| compound | space group | case | theory | remark | result | expt. |
|---|---|---|---|---|---|---|
| Sr4PbSe5 | I4/mmm, tetragonal | - | LAK | - | reciprocal of the direction-averaged inverse hole effective mass 0.270 m_e | - |
| C7H8S | P21 | +2.4% biaxial strain in the (010) plane | LDA | - | computed VBM–CBM gap 3.26 eV | - |
| MgHg3S4 | R3m, rhombohedral | (0001)-plane biaxial strain: +0.8% | evGW0@r2SCAN | - | computed direct band gap 0.770 eV | - |
| Ga2PAs | R-3m, rhombohedral | - | PBEsol | - | K_0 71 GPa | - |
| C6H6O7 | P2_12_12_1, orthorhombic | 1 GPa | HSE06+D3(BJ) | doubtful | electron band mass 4.60 m_e | - |
| GaAl5B2N8 | P3m1, trigonal | - | PET-OMat-S (machine-learned potential) | - | arithmetic mean of the Voigt and Reuss shear moduli 91.12 GPa; isotropic Young's modulus in the Voigt–Reuss–Hill (VRH) scheme 238.8 GPa; c11 317.4 GPa; c12 189.2 GPa; c13 99.32 GPa; c33 484.7 GPa | - |
| HfSiGe2 | Amm2 | - | r2SCAN+rVV10 | - | mean atomic volume 21.7 A^3/atom | - |
| yttrium platinum borocarbide | I4/mmm, tetragonal | [001] axis strained by +2%, remaining dimensions unchanged | HSE06 | - | computed VBM–CBM gap 0.00 eV | unstrained YPt2B2C (LuNi2B2C type, I4/mmm): band gap 0 eV (a metal, no gap) |
| PuGe | Pnma, orthorhombic | (100)-plane biaxial strain: +1.5% | HSE12 | - | net magnetic moment μ 2.91 μ_B/atom | - |
| CuAl3In2Se8 | P-4, tetragonal | - | PET-OMat-S (machine-learned potential) | - | K_0 33 GPa | - |
| Rb2KAg3Bi2 | R-3m, rhombohedral | - | PBEsol | doubtful | electron band mass 0.27 m_e | - |
| RhCo3Ag2 | Amm2, orthorhombic | - | r2SCAN+rVV10 | - | computed VBM–CBM gap 0.00 eV | - |
| Sc2MnTiO6 | R3, rhombohedral | - | r2SCAN | - | net magnetic moment μ 0.50 μ_B/atom | - |
| BaAgN | C2/c | -1.2% uniaxial strain along [010] | r2SCAN | - | computed direct band gap 0.566 eV | - |
| AgAsF4 | Pmn2_1, orthorhombic | - | HSE06@PBE | - | computed direct band gap 4.252 eV | - |
| indium monosulfide | Pnnm, orthorhombic | [100] axis strained uniaxially by +1.5% | PBEsol | doubtful: it relaxed to a cell whose proportions differ from the given one's by over 8% | reciprocal of the direction-averaged inverse hole effective mass 0.338 m_e; E_strain 0.120 meV atom⁻¹; σ (uniaxial, tension positive) 0.209 GPa | - |